DFT results

According to DFT-PBEsol, orthorhombic HfVN₂ in No. 59 (remark: not the ground state; doubtful) has a density of states within about 0.2 eV of the Fermi level of 0.616 states/eV per atom.
According to DFT (LDA), rhombohedral PtSe in No. 160 ((0001) in-plane biaxial strain of +3%) has a density of states within about 0.2 eV of the Fermi level of 0.507 states/eV per atom.
According to DFT-PBEsol, rhombohedral LaPdAl₄Ge₂ in No. 166 has a density of states within about 0.2 eV of the Fermi level of 0.248 states/eV per atom, a shear modulus (Hill average) of 44.77 GPa, a Young's modulus (Hill average) of 114.9 GPa, an elastic constant C11 of 154.6 GPa, an elastic constant C12 of 60.89 GPa and an elastic constant C13 of 52.41 GPa.
At the optB88-vdW level, tetragonal Ga₄Pb in No. 87 (remark: doubtful) shows a density of states within about 0.2 eV of the Fermi level of 0.447 states/eV per atom.
According to DFT-HSE06, rhombohedral Ti₂V₃Mn in No. 166 has a density of states within about 0.2 eV of the Fermi level of 0.824 states/eV per atom.
According to DFT-r2SCAN, rhombohedral Sc₂Cu₃Ga in No. 166 has a density of states within about 0.2 eV of the Fermi level of 0.572 states/eV per atom.
According to DFT-r2SCAN, Mg3Pd4Zn2 in P-3m1 has a density of states within about 0.2 eV of the Fermi level of 0.302 states/eV per atom.
At the r2SCAN+rVV10 level, cubic ScAgCuMg in No. 216 shows a density of states within about 0.2 eV of the Fermi level of 0.600 states/eV per atom and a mean Fermi velocity of 5.687 10⁵ m/s.
At the DFT (LDA) level, trigonal B₄N₂PAs in No. 156 (under an applied pressure of 3 GPa) shows a density of states within about 0.2 eV of the Fermi level of 0.061 states/eV per atom.
At the OFR2 level, tetragonal MnAg₂ in No. 129 (lattice fixed to that of TiAg₂) shows a density of states within about 0.2 eV of the Fermi level of 0.414 states/eV per atom, a spin polarisation near the Fermi level of -19.31 % and a largest spin moment on one atom of 3.596 μB.
At the r2SCAN+rVV10 level, tetragonal Y₃Ru₂Au in No. 123 shows a density of states within about 0.2 eV of the Fermi level of 0.488 states/eV per atom.
At the DFT-r2SCAN level, Mg2Pb3 in R-3m shows a density of states within about 0.2 eV of the Fermi level of 0.475 states/eV per atom.
At the PBEsol+SOC level, tetragonal MgNiGa in No. 107 shows a density of states within about 0.2 eV of the Fermi level of 0.379 states/eV per atom.
At the LDA (VWN) level, tetragonal SrPb₂Bi in No. 123 (remark: doubtful) shows a density of states within about 0.2 eV of the Fermi level of 0.565 states/eV per atom.
According to WC, tetragonal LaMnCoP₂ in No. 119 has a density of states within about 0.2 eV of the Fermi level of 0.698 states/eV per atom.
At the AM05 level, tetragonal ZrCoAl₅ in No. 123 shows a density of states within about 0.2 eV of the Fermi level of 0.339 states/eV per atom.